First-principles data

1. SrAu2SnS4(100) surface (I222, orthorhombic), 16.2 Å thick layer: vdW-DF2 conduction band minimum below the vacuum level 4.8 eV
2. BaGa2O4 (Ama2), neutral Ba vacancy, 42-atom cell: HSE06 hybrid DFT calculated width of the largest electronic gap close to EF 2.953 eV, calculated energy gap between occupied and unoccupied states 1.879 eV, total spin moment per cell 2 μ_B, maximum spin magnetic moment on a single atom 0.788 μ_B
3. SrCaNiZn(11-20) surface (R3m, rhombohedral), 8.3 Å thick layer: r2SCAN+rVV10 vacuum work function 3.0 eV
4. Hf3VCN3 (Amm2, orthorhombic), neutral N-site vacancy (v_N) (next to 4 Hf and 2 V), 32-atom supercell, referenced to the pure elements: PET-OMat-S (machine-learned potential) energy of formation 2.6 eV
5. Mg2SnSiP4(100) surface (I-4, tetragonal), 14.5 Å thick layer: HSE06 hybrid DFT average nearest-neighbor distance 2.351 angstrom, geometric slab thickness excluding atomic radii 14.36 angstrom, shortest interatomic distance d_min 2.235 angstrom
6. Cs2AgPbBrCl5 (I4, tetragonal): HSE06 hybrid DFT enthalpy of formation -1.4 eV/atom
7. pyrite-type RuS2, substitutional Cl on the S site (Cl_S), 1 out of 16: HSE06 hybrid DFT (remark: doubtful) total spin moment per cell 0.998 μ_B
8. YZrP2(11-20) surface (R-3m, rhombohedral), 13.3 Å thick layer: SOGGA vacuum work function 3.6 eV
9. MgHg3STe3 (Amm2, orthorhombic): PBEsol+D3 enthalpy of formation -0.3 eV/atom
10. Sr2Zr3O8 (C2/m, monoclinic): DFT (PBEsol) enthalpy of formation -3.4 eV/atom
11. Ca2CuFeO3Se(100) surface (P4/nmm, tetragonal), 3.8 Å thick layer: DFT (PBEsol) D(E) averaged from about 0.2 eV below to about 0.2 eV above EF 0.272 states/eV per atom, spin polarisation of the electronic states near the Fermi level -85.70 %, maximum spin magnetic moment on a single atom 3.478 μ_B
12. L12 MnPt3 (Pm-3m), Bi substituting for Mn, 1 in 8: rMS-RPBEl (remark: doubtful: it includes the strain energy of another functional's geometry) substitution energy E_sub 2.3 eV
13. Hf5Ru4Co(110) surface (P4/mmm, tetragonal), 9.1 Å thick layer: BEEF-vdW D(E) averaged from about 0.2 eV below to about 0.2 eV above EF 0.551 states/eV per atom
14. InGaPSb (Cm), (010) surface, 10.6 Å film: DFT (PBEsol) calculated electronic band gap 0.7 eV
15. Sc4SbTe3(100) surface (I4/mmm, tetragonal), 5.8 Å thick layer: r2SCAN meta-GGA average nearest-neighbor distance 2.892 angstrom, geometric slab thickness excluding atomic radii 3.543 angstrom, shortest interatomic distance d_min 2.865 angstrom
16. GeSe (R-3m), sheet, 1 layer: WC (remark: doubtful: it includes the strain energy of another functional's geometry) enthalpy of formation -0.1 eV/atom
17. Bi2Sb4Se3Te6 (Cm, monoclinic), two-dimensional (2D) nanosheet, 1L: r2SCAN+D3(BJ) calculated minimum direct band gap 1.110 eV
18. NbIr (Pmma, orthorhombic): r2SCAN+SOC (remark: doubtful: it includes the strain energy of another functional's geometry) enthalpy of formation -0.6 eV/atom
19. SrMnRhGe2 (I-4m2, tetragonal): HSE06 hybrid DFT net magnetization 0.6 μB/atom
20. Sr2Ru3O8 (C2/m, monoclinic): AM05 (remark: doubtful: it includes the strain energy of another functional's geometry) enthalpy of formation -1.6 eV/atom
21. Ta4GeSi (P4/mcc, tetragonal): HSE06 hybrid DFT calculated electronic band gap 0.0 eV
22. Ga3N2P(010) surface (Cmc21, orthorhombic), 8.8 Å thick layer: MACE-MPA-0 (machine-learned potential) γ_surf 0.8 J m-2
23. Ag2CdSnS4 (Pmn21, orthorhombic), substitutional Zn on the Ag site (Zn_Ag), 1 out of 8: r2SCAN meta-GGA substitution energy E_sub -0.3 eV
24. Nb3Ru (Fm-3m): rev-vdW-DF2 (remark: doubtful: the k-mesh, or the interpolation on it, may be too coarse) D(E) averaged from about 0.4 eV below to about 0.4 eV above EF 0.619 states/eV per atom